Computed values

When a substitutional iron impurity at the rhodium site (Fe_Rh) (next to 6 Rh and 6 Ru) in Ru4Rh3Ni (P-6m2, no. 187) (16.7% Fe) is calculated with vdW-DF3-opt1, the N(E) within ~0.4 eV of EF is 1.237 states/eV per atom.

When ordered Hf4AuSi0.5Ge0.5C2 (Imm2, no. 44) is calculated with r2SCAN+D3(BJ)-ATM, the N(E) within ~0.4 eV of EF is 0.418 states/eV per atom and the energy relative to the composition-weighted average of Hf4AuGeC2 and Hf4AuSiC2 in their P-6m2 forms is 0.580 meV/atom.

When a substitutional chlorine impurity at the selenium site (Cl_Se) (site 1 of 2) in 3R-NbSe2 (1 in 32) is calculated with rVV10 (remark: doubtful: the cells may differ in a second way, such as a distortion that only some of them made, so their differences needn't come from the stated change), the N(E) within ~0.4 eV of EF is 0.701 states/eV per atom.

We ran DFT-PBEsol on a neutral Al-on-Ba antisite (14-fold site) in Ba5Al6 (P-6m2) (33-atom cell) and found that its N(E) within ~0.4 eV of EF is 0.706 states/eV per atom.

When a neutral vacancy on the copper sublattice (V_Cu) in SrCuGe (P4/nmm, no. 129) (24-atom cell) is calculated with DFT-r2SCAN, the N(E) within ~0.4 eV of EF is 0.538 states/eV per atom.

When FeCo7Ni2 (P3m1, no. 156) is calculated with HSE12s (remark: doubtful: the run may have ended in a false, metastable or unconverged electronic or spin state), the N(E) within ~0.4 eV of EF is 0.339 states/eV per atom, the spin polarisation near the Fermi level is -41.20 % and the largest single-site spin moment (m_max) is 3.117 μ_B.

When Ga substituting for Si (next to 6 Hf and 2 Si) in C49 HfSi2 (Cmcm) (12.5% Ga) is calculated with DFT-PBEsol, the N(E) within ~0.4 eV of EF is 0.183 states/eV per atom.

When a substitutional gallium impurity at the silicon site (Ga_Si) (site 4 of 6) in Si2CGe (Cm, no. 8) (16.7% Ga) is calculated with DFT-PBEsol, the N(E) within ~0.4 eV of EF is 0.146 states/eV per atom.

When Sn substituting for Si in CaZnSi (P63/mmc) (25% Sn) is calculated with DFT-HSE06, the N(E) within ~0.4 eV of EF is 0.187 states/eV per atom.

We ran DFT-HSE06 on Pd substituting for Co in Co2FeAl (Fm-3m) (1 in 16) and found that its N(E) within ~0.4 eV of EF is 0.326 states/eV per atom, its spin polarisation near the Fermi level is -18.06 %, its total spin magnetic moment of the cell is 41.54 μ_B and its largest single-site spin moment (m_max) is 3.232 μ_B.

We ran rMS-RPBEl on a substitutional carbon impurity at the oxygen site (C_O) in Cu6InO8 (Fm-3m, no. 225) (3.12% C) and found that its N(E) within ~0.4 eV of EF is 0.410 states/eV per atom.

When a substitutional phosphorus impurity at the sulfur site (P_S) (site 2 of 5) in ordered NbWS2.5Se1.5 (Pm, no. 6) (1 in 10) is calculated with GFN1-xTB (tight binding), the N(E) within ~0.4 eV of EF is 0.768 states/eV per atom.

When a substitutional zinc impurity at the cobalt site (Zn_Co) in Heusler MnCo2Si (1 in 16) is calculated with DFT-PBEsol, the N(E) within ~0.4 eV of EF is 0.389 states/eV per atom, the spin polarisation near the Fermi level is 52.58 %, the total spin magnetic moment of the cell is 39 μ_B and the largest single-site spin moment (m_max) is 2.956 μ_B.

When a substitutional gold impurity at the mercury site (Au_Hg) (10-fold site) in Ba3Hg10In (C2/m, no. 12) (1 in 20) is calculated with r2SCAN+SOC, the N(E) within ~0.4 eV of EF is 0.489 states/eV per atom.

When Ti2V3W (R-3m) is calculated with HSE12s (remark: doubtful: it relaxed to a cell whose proportions differ from the given one's by over 8%), the N(E) within ~0.4 eV of EF is 1.461 states/eV per atom.

When Sb substituting for Se (site 2 of 2) in 4Hb-TaSe2 (P63/mmc) (1 in 32) is calculated with rev-vdW-DF2 (remark: doubtful: the cells may differ in a second way, such as a distortion that only some of them made, so their differences needn't come from the stated change), the N(E) within ~0.4 eV of EF is 0.574 states/eV per atom.

When Ba3Mg6CuAg2In3 (Fmm2) is calculated with DFT (LDA), the N(E) within ~0.4 eV of EF is 0.646 states/eV per atom.

We ran rev-vdW-DF2 on a substitutional nitrogen impurity at the selenium site (N_Se) in La5GaSe4 (I4/m, no. 87) (1 in 12) and found that its N(E) within ~0.4 eV of EF is 0.409 states/eV per atom.

We ran DFT-PBEsol on Se substituting for Cl in La5Sn3Cl (P63/mcm) (1 in 4) and found that its N(E) within ~0.4 eV of EF is 0.837 states/eV per atom.

We ran DFT-PBEsol on HfPd5Cu2 (C2/m) and found that its N(E) within ~0.4 eV of EF is 0.270 states/eV per atom.

When a substitutional zinc impurity at the copper site (Zn_Cu) in VAu6Cu (Pmmm, no. 47) (1 in 4) is calculated with DFT-HSE06, the N(E) within ~0.4 eV of EF is 0.319 states/eV per atom, the total spin magnetic moment of the cell is 0.000 μ_B and the largest single-site spin moment (m_max) is 2.623 μ_B.

When a neutral vacancy on the strontium sublattice (V_Sr) (site 2 of 2) in Sr3Ta2TiO9 (P-3m1, no. 164) (30-atom cell) is calculated with TM, the N(E) within ~0.4 eV of EF is 0.211 states/eV per atom.

When a neutral Al-on-Cu antisite (next to 3 Ag, 6 Al, 2 Cu and 3 Ni) in NiAgCu4Al2 (R3m) (32-atom cell) is calculated with DFT-PBEsol, the N(E) within ~0.4 eV of EF is 0.307 states/eV per atom.

We ran DFT-r2SCAN on Cd substituting for Pd in Hf3Pd3Zn2 (P63/mcm) (1 in 12) and found that its N(E) within ~0.4 eV of EF is 0.563 states/eV per atom.